First-principles data

hexagonal La2O3 [P-3m1], C on the O site (CO), spin magnetic moments of 1 and 0 μB in charge states +5 and +4, respectively, metastable in charge state +5 by r2SCAN (remark: it has rearranged away from the named sites; one charge is never the lowest (negative U); an unsure charge correction; one charge would lose its carrier to a band; from an extrapolated curve; such barriers missed their lab check, and real ones can be far lower) => electron capture barrier E_b (classical, CCD, initial charge state q = +5) 1.31 eV, electron capture barrier from Marcus theory (initial charge state +5) 1.75 eV
ordered Hf0.5Zr0.5O2 [Pc], vacancy–H defect pair (V_O–H_i), at an O site coordinated by 1 Hf and 2 Zr (mean distance 2.11 Å), magnetic moment 0 μB in charge state +1 and 1 μB in charge state 0 by DD-r2SCAN (remark: one charge is never the lowest (negative U); from an extrapolated curve; such barriers missed their lab check, and real ones can be far lower) => electron capture barrier E_b (classical, CCD, initial charge state q = +1) 0.01 eV